1. rutile TiO2 with 1 Hf for Ti in 8 formula units, (101) film clamped to the lattice of SnO2, space group P1: LDA (remark: not checked against measurements; for one orientation of the dopants) total-energy difference (strained minus stress-free cell) 92.4 meV per formula unit, ⟨σ∥⟩ (tension positive) 10.6 GPa, in-plane strain imposed via the basal lattice parameter (positive = tensile) 3.01 %, in-plane strain ε∥ applied via c (> 0 for tension) 8.00 %
2. amorphous Al2O3 with 7.2 OH/nm², inhibitor layer of methanethiol (bound by MeSH + OH* → CH3S* + H2O), slab cell with a surface area of 1.11 nm²: rev-vdW-DF2//r2SCAN+rVV10 (remark: r2SCAN+rVV10 missed its lab check on layers' densities and losses; one patch of a glass that a learned potential made; the full layer is unfavourable at 200 °C and 100 Pa; the slab has a lower form) maximum coverage before sites run out or added molecules gain over 0.5 eV less than the first 5.4 molecules per nm²
3. amorphous MoO3 with 4.1 OH per nm² (a model of molybdenum's native oxide), reaction O-H* + MoO2Cl2 → O-MoO2Cl* + HCl at a full inhibitor layer of (dimethylamino)trimethylsilane (bound by SiMe3(NMe2) + H* → SiC3H9* + C2H7N; 2.7 per nm²), less one molecule per cell,, 1.46 nm² cell: ωB97M-V//r2SCAN+rVV10 (remark: not checked against measurements; a structure isn't fully relaxed; one patch of a glass that a learned potential made) ΔE_rxn (separated reactants → separated products) 0.23 eV
4. amorphous InGaZnO4 of low density (5.24 g/cm³), O atom (bonded to 1 In, 1 Ga and 1 Zn at 1.80 to 2.06 Å), defect-free, quenched sample 4: r2SCAN with semicore states (remark: such values missed their lab check; a learned potential made the glass) ¹⁷O C_Q 5.03 MHz
5. elemental silicon, Sn_Si–N_i, charge +1, atom: Sn with 5 Si at 2.55 to 3.22 Å, part of the defect: r2SCAN ΔSCF (remark: such values missed their lab check, which had only other elements; one k-point can split like atoms by about 0.3 eV) Sn 3d core-level binding energy shift relative to substitutional Sn on the Si site in charge state 0 0.59 eV, initial-state contribution to the Sn 3d core-level shift relative to substitutional Sn on the Si site in charge state 0 0.66 eV, final-state contribution to the Sn 3d core-level shift relative to Sn on the Si site in charge state 0 -0.07 eV
6. transition state for B penetration into the Ta(110) surface, B coverage 1.6 atoms/nm², between the most stable subsurface sites at depths of up to 2.15 Å and 2.15–4.3 Å: rev-vdW-DF2 vertical offset of B above the highest atoms of the clean substrate -1.69 angstrom, distance from the boron atom to its nearest tantalum neighbor 2.12 angstrom, Bader charge on B -1.29 e
7. cubic carborundum [F-43m], PKA on the C sublattice, 22.6 eV PKA bonded to 4 Si, 184-atom supercell, 0 K, recoil along [1 0.08 0.09], 55° from the direction to a bonded neighbor, impact parameter 0.5 Å relative to the C atom 4.3 Å ahead, single trajectory: r2SCAN molecular dynamics recoil atom kinetic energy after 2.36 fs 20.34 eV, recoil atom kinetic energy after 3.55 fs 18.11 eV, recoil atom kinetic energy after 4.78 fs 15.76 eV, recoil atom kinetic energy after 7.47 fs 11.94 eV, recoil atom kinetic energy after 10.56 fs 10.58 eV, recoil atom kinetic energy after 16.66 fs 5.03 eV
8. ZrO2/SiO2 bilayer on (001) silicon, O atom (bonded to 2 Si at 1.64 to 1.65 Å with an angle of 167°; 2.6 Å into the amorphous SiO2 from the Si/SiO2 interface at the channel's lower face) in a stack: HSE06 ΔSCF (remark: atoms' shifts narrowly missed their lab check; one small model of the interface) O 1s XPS chemical shift referenced to the mean line in the interior of the amorphous SiO2 above the channel 0.20 eV
9. gaseous ZrCpBr3⁻, doublet, anion of: tribromo(cyclopentadienyl)zirconium: ωB97X-D3(BJ) zero-point energy EZP 2.351 eV
10. gas-phase reaction SbH2(SiMe3) → SbH2 + SiMe3: r2SCAN-D4//PBE0-D3(BJ) BDE at 298 K 238.8 kJ mol⁻¹
11. Σ5 (210) symmetric tilt grain boundary about the [001] axis in L12 Al3Sc, with Mg substituting for Al, solute coverage 0.89 atoms/nm²: GGA-PBEsol (remark: not checked against measurements) most-stable-site segregation energy, bulk Al3Sc same-site reference, negative when bound -0.18 eV
12. exchange reaction PtCl2(CO)2(g) + AlH3(g) → PtHCl(CO)2(g) + AlH2Cl(g): ωB97X-D3(BJ) R_Pt–Cl (reacting bond in reactant 1) 2.28 angstrom, Mayer bond index for the Pt-Cl bond that reacts in the first reactant 0.81, Hirshfeld partial charge on the Pt atom of the first reactant 0.33 e, length of the reacting Al–H bond in the second reactant 1.59 angstrom, Al–H Mayer bond order in the second reactant (reacting bond) 0.95, Hirshfeld charge at the Al center of the second reactant 0.49 e
13. Hf-N bond-breaking reaction in wet etching of an oxidized hafnium nitride surface (modeled as the cluster Hf(OH)3-NHHf(OH)3) by aqueous HCl, with 3 extra waters treated explicitly, 1 mol L⁻¹ preassembled etchant, metal first coordinates the incoming group: ωB97M-V/SMD//B3LYP-D4 (remark: this method missed its lab check; includes the metal's uptake of water; the metal may hold too few waters; forms with a further bridge, which can be much lower, were left out) relative electronic energy of the pre-reactive complex (separated reactants set to zero) -271.8 kJ mol⁻¹, ΔE_elec of TS1 (Hf-Cl formation) vs. separated reactants -244.4 kJ mol⁻¹, electronic energy, with respect to the isolated reactants, of the intermediate with the bond unbroken and a new group other than H2O bound to the metal centre -285.5 kJ mol⁻¹, relative electronic energy of TS2 (Hf-N scission, separated reactants as zero) -227.6 kJ mol⁻¹, electronic energy of the post-reaction complex with respect to the separated reactants -317.2 kJ mol⁻¹
14. gaseous Te(tBu)F, name: (tert-butyl)fluorotellurium: binary-encounter-Bethe (BEB) theory on Hartree-Fock orbitals with an ωB97M-V threshold (remark: not checked against measurements) total electron ionization cross section at 70 eV 15.8 Å², total electron ionization cross section at 100 eV 15.3 Å², total electron ionization cross section at 200 eV 12.2 Å², total electron ionization cross section at 500 eV 7.14 Å², total electron ionization cross section at 1000 eV 4.33 Å²
15. gas-phase reaction AlMe2(OiPr) → AlHMe2 + Me2CO: transition-state theory on ωB97M-V//PBE0-D3(BJ) (remark: not checked against measurements; the saddle lies below the separated products) log10 of the high-pressure-limit rate constant in s⁻¹ at 200 °C -2.1, log10 of the high-pressure-limit rate constant in s⁻¹ at 300 °C 0.6, log10 of the high-pressure-limit rate constant in s⁻¹ at 400 °C 2.5
16. an isolated pair of neutral Cl and As atoms, lowest electronic state found, spin-unrestricted: scalar-relativistic r2SCAN net number of unpaired electrons at 1.8 Å 2, net number of unpaired electrons at 2 Å 2
17. Pca2₁ ZrO2 with 3.12% Sr on cation sites, compensated by vacancies on 1.56% of O sites, (001) epitaxial film, +2% biaxial strain, alloy modeled by one Zr31SrO63 SQS, polarization reversal of 32 formula units along the lowest path found without constraints: HSE06 on r2SCAN+rVV10 geometries (remark: not checked against measurements; the path passes a structure below both polar states; its saddle is one of uniform reversal) ferroelectric switching barrier 9.0 meV per formula unit
18. gaseous Si(allyl)Cl3, name: (allyl)trichlorosilane: ωB97M-V//ωB97X-D3(BJ) chlorine 3p content of the orbital containing the added electron in the relaxed negative ion 35 %, silicon 3p content of the orbital containing the added electron in the relaxed negative ion 30 %, silicon 3s content of the orbital containing the added electron in the relaxed negative ion 25 %, excess-electron MO fraction outside the free atoms' occupied AO shells (optimized anion) 5 %, root-mean-square orbital radius r_rms of the excess electron (relaxed anion) 2.1 angstrom
19. reaction AlH(CH3)2* → AlH(CH3)* + CH3* on Al/Ni-terminated NiAl(110) precovered with 8.5 CO per nm², lateral cell area: 0.94 nm²: harmonic transition-state theory on rev-vdW-DF2 (remark: this method missed its lab check on clean surfaces' barriers; the layer rearranges into a higher form than its reference, and a lower one may exist) log₁₀(k_−1/s⁻¹), reverse step, per site with θ = 1 for each reacting adsorbate, T = 300 °C 10.3
20. the reaction SiBr(CH3)3* → Si(CH3)3* + Br* on W(110): RPBE//rev-vdW-DF2 (remark: not checked against measurements) reaction energy E_rxn, non-interacting separate adsorbates -1.07 eV
21. column-ordered wurtzite AlN with dopants occupying complete c-axis columns (Mg on 12.5% and Zr on 12.5% of all cation sites), Al36Mg6Zr6N48 periodic cell, no epitaxial constraint, relaxed lattice: LDA piezoelectrically stiffened longitudinal sound velocity along the c axis 9.28 km s⁻¹
22. surface reaction SiH4* + F* → SiH3* + HF* on the Si-terminated (111) surface of C54 TiSi2: harmonic transition-state theory on rev-vdW-DF2 (remark: this method missed its lab check on barriers; the barrier may be far too high, as the path may not begin at the reactant's lowest pose) log₁₀(k_−1/s⁻¹), reverse step, per site with θ = 1 for each reacting adsorbate, T = 300 °C 6.5
23. Ru(0001) with 8.9 F per nm² on its terrace, etch step *RuF3 + *F → RuF4(g) (the Ru is an adatom, and takes F from the terrace), 1.01 nm² cell: rev-vdW-DF2//r2SCAN+rVV10 (remark: not checked against measurements; the open-shell product is less sure) energy of reaction with the products at infinite separation 2.76 eV
24. P6_3mc AlN, (0001) layer biaxially strained by +1%: LDA (remark: not checked against measurements) a-axis length 3.119 angstrom, c-axis length 4.913 angstrom